Calculations on ordered MgI0.5Br1.5 (P-3m1, #164) with r2SCAN+rVV10 yield a quadrupole coupling size (Br) of 34.7 MHz and a highest NQR line (Br) of 18.3 MHz.

Calculations on MgPdGa (P-6m2, #187) with r²SCAN yield a mean Bader basin volume (Mg) of 5.8 Å³, a mean Bader basin volume (Pd) of 24.0 Å³ and a mean Bader basin volume (Ga) of 19.2 Å³.

Calculations on C30H44N2O4 (P-1, #2) with r2SCAN+rVV10 yield a computed least direct gap of 3.03 eV.

With r²SCAN, we obtain for V3Zn4 (P2_1/m, #11) (remark: metallic, and in good metals electrons carry most of the heat) a bulk over shear modulus of 2.13, a longitudinal sound speed of 5.13 km/s, a transverse sound speed of 2.76 km/s, a mean sound speed of 3.08 km/s, a Debye temperature of 382 K and a minimum lattice thermal conductivity of 1.0 W/(m K).

With r²SCAN, we obtain for BaPtZn3 (Cmcm, #63) a computed band gap with spin-orbit coupling of 0.00 eV.

With r²SCAN, we obtain for CsLuMo2O8 (P-3m1, #164) a field gradient Vzz (Cs) of -4.58 ×10²¹ V/m², a field gradient's asymmetry (Cs) of 0.00, a quadrupole coupling size (Cs) of 0.380 MHz, a highest NQR line (Cs) of 0.081 MHz, a field gradient Vzz (Lu) of -5.59 ×10²¹ V/m² and a field gradient's asymmetry (Lu) of 0.00.

With r²SCAN, we obtain for NiSnSe4 (Imma, #74) a states at the Fermi level per eV per atom of its element (Ni 3d) of 0.15, a states at the Fermi level per eV per atom of its element (Sn 5s) of 0.002, a states at the Fermi level per eV per atom of its element (Sn 5p) of 0.014 and a states at the Fermi level per eV per atom of its element (Se 4p) of 0.25.

Calculations on Ti2Ir3Al2 (R-3m, #166) with r²SCAN yield a mean interband ε2 from 800 to 2500 nm of 14.

Calculations on Y6SiAs2Te3 (C2/m) with r2SCAN+rVV10 yield a formation energy of -1.64 eV per atom.

With r²SCAN, we obtain for BaHf2F11 (Ibam, #72) a formation energy of -3.75 eV per atom.

With r2SCAN+rVV10, we obtain for C6H4S4 (P21/c) a formation energy of 0.20 eV per atom.

Calculations on SrPd2InGa2 (P-3m1, #164) with r²SCAN yield a states at the Fermi level per eV per atom of its element (Sr 4d) of 0.30, a states at the Fermi level per eV per atom of its element (Pd 4d) of 0.15, a states at the Fermi level per eV per atom of its element (In 5s) of 0.029, a states at the Fermi level per eV per atom of its element (In 5p) of 0.24, a states at the Fermi level per eV per atom of its element (Ga 4s) of 0.039 and a states at the Fermi level per eV per atom of its element (Ga 4p) of 0.33.

With r²SCAN, we obtain for La2IrPt3Si4 (P-4m2, #115) an electrons per atom (filled shells, La 5d) of 2.3, a band centre from the Fermi level (filled shells, La 5d) of -3.06 eV, an electrons per atom (filled shells, La 4f) of 0.2, a band centre from the Fermi level (filled shells, La 4f) of -2.41 eV, an electrons per atom (filled shells, Ir 5d) of 8.0 and a band centre from the Fermi level (filled shells, Ir 5d) of -3.41 eV.

Calculations on Gd2(CN2)NBr (Cmmm, #65) with r²SCAN yield a shear modulus of 35.3 GPa, a Young's modulus of 93.6 GPa, a Poisson ratio of 0.32, a density of 6.41 g/cm³, a hydrostatic bulk modulus of 87.5 GPa and a universal anisotropy index of 0.85.

With r²SCAN, we obtain for CaCoZn2Ga (P4/mmm, #123) a mean Bader charge (Ca) of 1.41 e, a mean Bader charge (Co) of -0.72 e, a mean Bader charge (Zn) of -0.21 e and a mean Bader charge (Ga) of -0.26 e.

With r²SCAN, we obtain for Li6MgPb2 (P-3m1, #164) a unscreened plasma energy of free electrons of 3.15 eV, a least unscreened plasma energy over polarisations of 2.66 eV, a lowest plasmon of 11.45 eV, a sunlight absorbed by an opaque piece of 46 %, a daylight through a 10 nm film of 18 % and a width of hyperbolic range of 0.14 eV.

Calculations on KPb2ScCl8 (P2/m, #10) with r2SCAN+rVV10 yield an electron mass (at 4° from a) of 0.99 m_e, an electron mass (at 4° from the normal to the ab plane) of 1.2 m_e and an electron mass (along b) of 2.6 m_e.

With r²SCAN, we obtain for La3CuAl (C2/m, #12) a formation energy of -0.23 eV per atom.

With r²SCAN, we obtain for LaSb2O6 (P-31m) an absorption of a small sphere in water (400 to 700 nm) of 7.0 μm²/μm³ and an absorption of a small sphere in water (700 to 1350 nm) of 3.0 μm²/μm³.

With r²SCAN, we obtain for SrPdZrS3 (P21/m) a field gradient Vzz (Sr) of 2.87 ×10²¹ V/m², a field gradient's asymmetry (Sr) of 0.76, a quadrupole coupling size (Sr) of 21.2 MHz, a highest NQR line (Sr) of 3.36 MHz, a field gradient Vzz (Zr) of -5.49 ×10²¹ V/m² and a field gradient's asymmetry (Zr) of 0.75.

Calculations on Sc6In2O (Fm-3m, #225) with r²SCAN yield a site moments (Sc) of 0.30 μB and a site moments (In) of -0.06 μB.

With r²SCAN, we obtain for TiTa4Nb3 (Pmmm) an elastic constant (C44) of 48.8 GPa, an elastic constant (C55) of 46.8 GPa and an elastic constant (C66) of 44.1 GPa.

Calculations on BiPaSe4 (P2/m, #10) with r2SCAN+rVV10 shifted to the HSE06 gap yield a refractive index at long wavelengths of 2.96, an electronic permittivity of 8.77, a refractive index at 589 nm of 3.42, a birefringence at long wavelengths of 0.547, a birefringence at 589 nm of 0.878 and an onset of direct absorption at 1 per μm of 2.39 eV.

With r²SCAN, we obtain for Ti6RuZn5 (Cmmm, #65) a reflectance (450 nm) of 50 %, a reflectance (550 nm) of 56 %, a reflectance (633 nm) of 58 % and a reflectance (650 nm) of 58 %.

With r²SCAN, we obtain for Ca3Ag2In (Cmmm, #65) an absorption of a small sphere in water (400 to 700 nm) of 36 μm²/μm³ and an absorption of a small sphere in water (700 to 1350 nm) of 5.8 μm²/μm³.

Calculations on Ce5Fe2B6 (R-3m, #166) with r²SCAN yield a computed band gap of 0.00 eV.

With r²SCAN, we obtain for silver tetrafluoroaurate (I4/mcm, #140) an electron density of states mass of 3.7 m_e, an effective density of conduction states at 300 K of 1.8e+20 per cm³, a distance to the next conduction band of 0.00 eV, a hole mass of 4.2 m_e, a hole density of states mass of 6.5 m_e and an effective density of valence states at 300 K of 4.2e+20 per cm³.

With r2SCAN+rVV10, we obtain for AuSn4P2 (C2/m) a bulk modulus of 61 GPa.

Calculations on V4Mo3Pd (P4/mmm, #123) with r²SCAN yield a mean Bader basin volume (V) of 10.6 Å³, a mean Bader basin volume (Mo) of 17.6 Å³ and a mean Bader basin volume (Pd) of 18.8 Å³.

Calculations on La2CeYN4 (P2/m, #10) with r²SCAN yield a states at the Fermi level of 0.42 per eV per atom.

With r²SCAN, we obtain for Ta3AlN (Cmcm) (remark: metallic, and in good metals electrons carry most of the heat) a bulk over shear modulus of 2.22, a longitudinal sound speed of 5.27 km/s, a transverse sound speed of 2.80 km/s, a mean sound speed of 3.12 km/s, a Debye temperature of 382 K and a minimum lattice thermal conductivity of 1.0 W/(m K).

With r²SCAN, we obtain for Ti4ZnC2Sb (P-6m2, #187) a states at the Fermi level of 0.47 per eV per atom.